First-principles data

Ag4S3 in #141 | PET-OMat-S (machine-learned potential) | heat of formation: 0.00 eV/atom
LaCo4B in #191, no spin | TASK | computed bandgap energy: 0.00 eV
C2H18CdN2O12S2 in #2 | vdW-DF3-opt1 | computed minimum direct band gap: 4.654 eV
Hf3Al in #223, on the lattice of Nb3Al | DFT-LDA | electronic DOS in a window of about ±0.2 eV centered on the Fermi energy: 0.998 states/eV per atom
Ag2VCl5Br in #107 | r²SCAN | mean atomic volume: 29.3 Å³/atom
AgPtAu6 in I4/mmm, +2.25% biaxial strain in the (110) plane | GGA-PBEsol | mean atomic volume: 17.2 Å³/atom
WMo2Ni in #123 | EAM (force field) | mean atomic volume: 15.6 Å³/atom
LaRh6Ge4 in P-6m2 | TPSS (remark: doubtful: it includes the strain energy of another functional's geometry) | heat of formation: -0.78 eV/atom
Ag4In4Se5S3 in P1, +2% biaxial strain in the (001) plane | GGA-PBEsol (remark: doubtful: the gap is so narrow that the bands may be crossed or inverted) | computed minimum direct band gap: 0.084 eV
Sr5Ca in #123 | WC | mean atomic volume: 47.4 Å³/atom
IrRh4 in #87 | SevenNet-0 (machine-learned potential) | heat of formation: 0.00 eV/atom
Sc5Mn4Pd in #123 | BEEF-vdW | net magnetic moment μ: 1.08 μB per atom
CsRbPtCl4Br2 in I-4m2 | PET-OMat-S (machine-learned potential) | C44: 6.30 GPa | ν (Hill average): 0.222 | polycrystalline longitudinal sound velocity: 1.965 km s⁻¹ | transverse sound velocity v_t of the polycrystalline aggregate: 1.175 km s⁻¹ | Debye temperature (elastic): 120.6 K
Co5Pd in P4/mmm, +3% biaxial strain in the (110) plane | DFT-LDA | electronic DOS in a window of about ±0.2 eV centered on the Fermi energy: 1.169 states/eV per atom | spin polarization ratio near the Fermi energy: -70.38 % | max. atomic spin moment m_s: 1.697 μ_B
TaFeAgO6 in P312, on the lattice of TaRuAgO6 | r²SCAN | ⟨d_NN⟩: 1.945 angstrom | mean distance between the iron site and the 6 closest atoms: 1.881 angstrom
BaCaHgAs2 in #36 | HSE (remark: doubtful: two programs disagree under PBEsol) | lattice parameter b: 17.80 angstrom
CsNa2As in #59 | AM05 | mean atomic volume: 33.8 Å³/atom
InGaSeTe in P-6m2 | HSE06+D3(BJ) | computed minimum direct band gap: 0.627 eV | direction-averaged hole mass m_h (harmonic mean): 0.261 m_0
Cr2Ru3Rh3Hg4 in #47, on the lattice of Cr2Ru3Rh3Zn4 | r²SCAN (remark: doubtful) | net magnetic moment μ: 0.38 μB per atom
YFe2Al2 in #139 | vdW-DF-cx | mean atomic volume: 15.9 Å³/atom
HfTe2 (hafnium ditelluride) in #186, +1.6% biaxial strain in the (0001) plane, other dimensions held | HSE06+D3(BJ) | computed bandgap energy: 0.28 eV
Sc3CoPt2 in P4/mmm, at 4 GPa | PBEsol+SOC | electronic DOS in a window of about ±0.2 eV centered on the Fermi energy: 0.610 states/eV per atom | maximum absolute m_orb over all atomic sites: 0.034 μ_B
C4Cl3CoO4Si in #146, at 3 GPa | GLLB-SC | computed minimum direct band gap: 5.954 eV
Hg2Sn2AsSb3 in C2 | DFT-LDA | electronic DOS in a window of about ±0.2 eV centered on the Fermi energy: 0.046 states/eV per atom
CrRh12Zn3 in #123 | HSE | net magnetic moment μ: 0.14 μB per atom
Ta2V2CrRh in #2 | HSE | computed bandgap energy: 0.00 eV
dolomite (CaMgC2O6), +1.6% uniaxial strain along [11-20] | r²SCAN | strain energy E_s: 1.245 meV per atom | axial stress under uniaxial loading (tensile positive): 2.343 GPa
SmOF in P4/nmm | vdW-DF2 | net magnetic moment μ: 1.67 μB per atom
InNbP2O8 in #12, at 6 GPa | HSE | computed minimum direct band gap: 2.027 eV | median optical excitation energy: 7.758 eV
Ge13C in #119 | r²SCAN | electronic DOS in a window of about ±0.4 eV centered on the Fermi energy: 0.075 states/eV per atom
Au2Al in #194 | EAM (force field) | mean atomic volume: 17.4 Å³/atom
MgCd5SeTe5 in #156 | DFT-LDA | effective mass of electrons: 0.07 m_0